{"compound": "Sn3Si5", "space_group": "Cmm2", "system": "on the lattice of Ge3Si5", "method": "r2SCAN meta-GGA", "mean nearest-neighbour (NN) spacing [Å]": 2.333, "mean distance d_avg of the 4 nearest atoms from the Sn site [Å]": 2.494}
{"compound": "HfTi3", "space_group": "P4/mmm", "system": "+4.5% shear strain between [110] and [001]", "method": "DFT (PBE)", "mean nearest-neighbour (NN) spacing [Å]": 2.871, "shortest Ti–X distance (X in the first shell) [Å]": 2.838, "maximum first-shell Ti–neighbour separation r_max [Å]": 3.117}
{"compound": "Li7TaO6", "space_group": "#146", "system": "keeping the Li7BiO6 lattice", "method": "DFT (PBEsol)", "mean nearest-neighbour (NN) spacing [Å]": 1.959, "mean distance d_avg of the 6 nearest atoms from the Ta site [Å]": 2.025}
{"compound": "barium zirconium sulfide", "space_group": "#62", "system": "keeping the BaZrSe3 lattice", "method": "r2SCAN meta-GGA", "mean nearest-neighbour (NN) spacing [Å]": 2.713, "mean first-shell distance at the S site [Å]": 2.633}
{"compound": "GeF2", "space_group": "P212121", "system": "+1% biaxial strain in the (100) plane, other dimensions held", "method": "rev-vdW-DF2", "mean nearest-neighbour (NN) spacing [Å]": 1.905, "shortest F–X distance (X in the first shell) [Å]": 1.898, "maximum first-shell F–neighbour separation r_max [Å]": 1.918}
{"compound": "Au4In3Sn", "space_group": "#25", "system": "under biaxial strain of +3% in the (010) plane, other dimensions fixed", "method": "DFT (PBE)", "mean nearest-neighbour (NN) spacing [Å]": 2.901, "shortest Sn–X distance (X in the first shell) [Å]": 2.891, "maximum first-shell Sn–neighbour separation r_max [Å]": 3.255}
{"compound": "Y2Ga3AlN6", "space_group": "#156", "system": "keeping the Sc2Ga3AlN6 lattice", "method": "DFT (PBEsol)", "mean nearest-neighbour (NN) spacing [Å]": 2.108, "mean distance d_avg of the 6 nearest atoms from the Y site [Å]": 2.259}
{"compound": "AgSn", "space_group": "#221", "system": "keeping the AgPb lattice", "method": "DFT (PBE)", "mean nearest-neighbour (NN) spacing [Å]": 3.167, "mean distance d_avg of the 8 nearest atoms from the Sn site [Å]": 3.167}
{"compound": "TiPtS3Se", "system": "atomically thin sheet", "method": "DFT (PBE)", "mean nearest-neighbour (NN) spacing [Å]": 2.391, "separation of the outermost nuclei along the surface normal [Å]": 3.087, "cell length a [Å]": 3.519, "length of lattice vector b [Å]": 5.884, "mean distance d_avg of the 6 nearest atoms from the Ti site [Å]": 2.475}
{"compound": "Sr2PtSeO6", "space_group": "#87", "system": "keeping the Sr2PtTeO6 lattice", "method": "DFT (PBE)", "mean nearest-neighbour (NN) spacing [Å]": 2.181, "mean distance d_avg of the 6 nearest atoms from the Se site [Å]": 2.062}
{"compound": "Au2CuIn", "space_group": "#123", "system": "under biaxial strain of +3% in the (001) plane, other dimensions fixed", "method": "DFT (PBE)", "mean nearest-neighbour (NN) spacing [Å]": 2.933, "shortest Cu–X distance (X in the first shell) [Å]": 2.933, "maximum first-shell Cu–neighbour separation r_max [Å]": 3.073}
{"compound": "BaLaCo2O6", "space_group": "#123", "system": "under biaxial strain of +2% in the (001) plane, other dimensions fixed", "method": "DFT (PBEsol)", "mean nearest-neighbour (NN) spacing [Å]": 2.083, "shortest Ba–X distance (X in the first shell) [Å]": 2.777, "maximum first-shell Ba–neighbour separation r_max [Å]": 2.834}